Cu3Sc2InO6 (space group C2/m) by DFT (r2SCAN) => volumetric mass density 5.163 g/cc, average nearest-neighbor distance 1.910 angstrom, a 5.639 angstrom, b-axis lattice constant 9.770 angstrom, c lattice constant 6.035 angstrom, angle β between the conventional lattice vectors a and c 108.1 °
Rh1 Sb1 V1 (space group #216), at 2.5 GPa by hybrid DFT (HSE06) => cell volume per atom 18.4 Å3/atom
1T-palladium diselenide, +0.75% shear strain between [0001] and [1-100] by DFT (PBEsol) => computed Eg 0.00 eV [measured: unstrained PdSe2 (Pbca): band gap = 0.4 eV (thermal gap)]
γ′-TaCo3, +1.6% biaxial strain in the (111) plane by PET-MAD-S 1.6 (machine-learned potential) => lowest Γ-point phonon frequency excluding acoustic modes (imaginary reported as negative) 166.6 cm⁻¹
Ag2 Li2 O4 Zr1 (space group #12) by DFT (PBEsol) => CBM effective mass 0.44 m₀
HfZr3Ge2N2 (space group P3m1), on the lattice of HfZr3Sn2N2 by hybrid DFT (HSE06) => computed Eg 0.00 eV
TiAu5 (space group Cmmm), at 10 GPa by DFT (r2SCAN) => maximum distance from Ti to its first-shell neighbors 2.862 angstrom, relative change in volume ΔV/V0 -5.537 %
Al4 Co2 Rh1 (space group #166) by vdW-DF2 => formation energy from the elements -0.62 eV/atom
As2 Si2 Ta1 V1 (space group #99) by PET-OMat-S (machine-learned potential) => bulk modulus B 152 GPa
Cu2 Pd1 Ti1 (space group #59) by vdW-DF-C09 (remark: doubtful: it includes the strain energy of another functional's geometry) => formation energy from the elements -0.32 eV/atom
Al1 O3 Si1 (space group #162) by MS-PBEl => formation energy from the elements -2.68 eV/atom
As2 Ge2 S5 (space group #164) by DFT-LDA => C33 57.58 GPa, C44 37.06 GPa, VRH Poisson's ratio 0.209